| Formula | Symmetry | System | Method | Remark | Result |
|---|---|---|---|---|---|
| B-ditantalum pentoxide | No. 15 | substitutional Ti on the Ta site | DFT-r2SCAN | this charge state isn't settled | Bader charge of the Ti atom in charge state +1 2.33 e |
| MgO (magnesium monoxide) | No. 225 | Ti interstitial | DFT-r2SCAN | the guest may have taken a host atom's site | Bader charge of the Ti atom in charge state +4 2.22 e |
| bare anatase TiO<sub>2</sub>(101) | - | top Ti atom (originally bonded to 5 O), 1.55 nm² surface cell | r2SCAN+rVV10 | - | Bader charge of the Ti atom 2.29 e; shortest Ti–surface bond length 1.77 Å |
| monoclinic hafnium(IV) oxide | - | substitutional Ti on the Hf site | DFT-r2SCAN | this charge state isn't settled | Bader charge of the Ti atom in charge state +2 2.34 e |
| alpha-aluminium trifluoride | - | Ti interstitial | DFT-r2SCAN | may be far off, from a poor partition | Bader charge of the Ti atom in charge state +3 2.21 e; Bader charge of the Ti atom in charge state +2 1.66 e; Bader charge of the Ti atom in charge state +1 1.08 e; Bader charge of the Ti atom in charge state 0 1.17 e; Bader charge of the Ti atom in charge state -1 1.01 e; Bader charge of the Ti atom in charge state -2 1.23 e |
| Si2ON2 | Cmc21 | interstitial Ti | DFT-r2SCAN | the guest may have taken a host atom's site | Bader charge of the Ti atom in charge state -2 1.73 e |
| molybdenite (moly disulfide) | No. 194 | Ti interstitial | r2SCAN+rVV10 | - | Bader charge of the Ti atom in charge state +3 1.73 e; Bader charge of the Ti atom in charge state +2 1.53 e; Bader charge of the Ti atom in charge state +1 1.41 e |
| HfZrO<sub>4</sub> (hafnium zirconate) | No. 2 | Ti interstitial, ordered phase of the alloy | DFT-r2SCAN | this charge state isn't settled | Bader charge of the Ti atom in charge state 0 1.33 e |